According to rev-vdW-DF2, MoOCl4 on an otherwise clean Ir(111) surface (associative (non-dissociative) adsorption at 0.98 nm⁻²) (remark: partly dissociated, with a bond stretched by over 18%; at best metastable, as a reacted form is lower in r2SCAN+rVV10) has a shortest bond from adsorbate Mo to surface Ir of 2.51 angstrom.